DFT results

With scalar-relativistic CCSD(T), we obtain for an isolated neutral V–Ir atom pair (lowest state identified, atoms colliding head-on, vs. initial relative kinetic energy) (remark: not checked against measurements; lacks spin-orbit coupling, which matters here) a distance of closest approach (at 1 eV) of 1.574 Å, a distance of closest approach (at 3 eV) of 1.526 Å, a distance of closest approach (at 10 eV) of 1.419 Å, a distance of closest approach (at 30 eV) of 1.266 Å and a distance of closest approach (at 100 eV) of 1.053 Å.

With PBE0-D3(BJ)//ωB97X-D3(BJ), we obtain for the formation of the SiCl⁺/H⁻ ion pair in electron collisions with free SiHCl molecules (remark: not checked against measurements) a thermochemical threshold energy at 0 K of 9.81 eV.